Computed values

Crystal; Case; Theory; Remark; Result
Ti on the W site at the (114)[1-10] symmetric tilt grain boundary in C11b WSi2; one segregated atom for every 0.82 nm² of boundary; GGA-PBEsol; not checked against measurements; E_seg,min (from a substitutional site in bulk WSi2, negative if bound) -0.63 eV
S substituting for Si at the coincidence interface of tetragonal WSi2(110) with Ti-terminated TiN(111); one solute atom per 0.71 nm², matched at 4:9 surface cells, rotated by 0.2°, TiN strained by 1.2% and 0.4%; RPBE; "not checked against measurements; an idealized interface, with no sites tried inside the TiN"; E_seg,min (from a substitutional site in bulk WSi2, negative if bound) -1.46 eV
S substituting for Si at the coincidence interface of tetragonal WSi2(110) with Si-terminated 3C-SiC(111); area per solute 0.71 nm², supercell with 4:9 surface cells, rotation angle 0.2°, in-plane strains in SiC of -1.7% and -2.5%; GGA-PBEsol; "not checked against measurements; an idealized interface, with no sites tried inside the SiC"; E_seg,min (from a substitutional site in bulk WSi2, negative if bound) -2.34 eV
Cl substituting for Si at the coincidence interface of tetragonal WSi2(110) with Ta-terminated WC-type TaN(0001); substituting on the most compressed Si site, one solute atom per 0.71 nm², matched at 4:9 surface cells, rotated by 0.2°, TaN strained by 3.1% and 2.3%; r²SCAN; "not checked against measurements; an idealized interface, with no sites tried inside the TaN"; energy change on moving the solute from a substitutional site in bulk WSi2 to the segregation site 0.03 eV